First-principles data

| Compound | Space group | Theory | Calculated direct gap E_g^dir [eV] |
|---|---|---|---|
| lithium barium lanthanum chloride (LiBaLaCl6) | P3, no. 143 | hybrid DFT (HSE06) | 6.01 |